BaPt3Si (space group P4/nmm) by HSE06 → volume 19.7 Å³ per atom
YMn2C2 (space group I4/mmm, No. 139) by MACE-MPA-0 (machine-learned potential) → elastic constant C44 44.78 GPa, Poisson's ratio (Hill average) 0.330, longitudinal speed of sound in a polycrystal 6.119 km/s, transverse speed of sound in a polycrystal 3.084 km/s, elastic Debye temperature 454.9 K
CaLaFe4Ge4 (space group P4/mmm, No. 123) by HSE06 (remark: doubtful: the cell isn't fully relaxed) → volume 19.1 Å³ per atom
CuFeBr2I2 (space group C2) by HSE06 (remark: doubtful) → mean electron effective mass 5.59 electron masses
Pt4RhCu5 (space group C2/m, No. 12) by BEEF-vdW → formation energy -0.09 eV per atom
HfPt6Al (space group Amm2, No. 38) by OFR2 (remark: doubtful: it includes the strain energy of another functional's geometry) → formation energy -0.91 eV per atom
SbOBr (antimonyl bromide) (space group P4/nmm, No. 129) by LDA → volume 18.8 Å³ per atom
AgCo4MnSe8 (space group F-43m) by r²SCAN → formation energy -0.41 eV per atom
CdScPdNi (space group F-43m, No. 216) by PBEsol → elastic constant C44 62.15 GPa, Poisson's ratio (Hill average) 0.409
MgHg2S2Se (space group Cmc21) by PBEsol → formation energy -0.55 eV per atom
γ-indium(II) selenide (space group R3m, No. 160) by r²SCAN+D3(BJ) → volume 29.6 Å³ per atom
Lu2ZrTaN4 (space group P2/m, No. 10) by r²SCAN → formation energy -1.83 eV per atom
La6YSe8 (space group Fm-3m, No. 225) by LDA → density of states within about 0.4 eV of the Fermi level 0.426 states/eV per atom
CaCuBr6 (space group R-3) by PBEsol → formation energy -0.84 eV per atom
S (elemental sulfur) (space group P3121, No. 152) by PBEsol → theoretical smallest direct gap 2.280 eV
NaCaLuH6 (space group P-6, No. 174), +0.8% (11-20) biaxial strain by r²SCAN (remark: doubtful) → hole mass (harmonic mean over directions) 1.414 m_e
CuO (copper monoxide) (space group P42/mmc, No. 131), +2.25% (110) biaxial strain by rSCAN → density of states within about 0.2 eV of the Fermi level 0.553 states/eV per atom, mean Fermi velocity 3.002 10⁵ m/s
Cu2AuAl (space group P4/mmm, No. 123) by PET-OMAD-S (machine-learned potential) (remark: without LO-TO splitting) → highest zone-center phonon frequency 286 cm⁻¹
ordered Ga0.5Al1.5NP (space group P3m1, No. 156), +1.5% (11-20) biaxial strain by OFR2 → energy relative to the unstrained cell 4.942 meV/atom, mean in-plane stress, positive in tension 3.404 GPa
CrCo2PdN (space group P4/mmm, No. 123) by BEEF-vdW → volume 11.4 Å³ per atom
Cd4ZnHgSe6 (space group P1, No. 1) by SevenNet-0+D3(BJ) (machine-learned potential) (remark: without LO-TO splitting) → highest zone-center phonon frequency 197 cm⁻¹
Ag4Au5Zn (space group P2/m, No. 10) by PBEsol → bulk modulus 146 GPa
WCl6 (tungsten(VI) chloride) (space group P-31m, No. 162), keeping the TcCl6 lattice by rev-vdW-DF2 → theoretical band gap 1.31 eV
AgAu5Sn4Sb4 (space group P-1, No. 2), under 4 GPa by r²SCAN → theoretical band gap 0.00 eV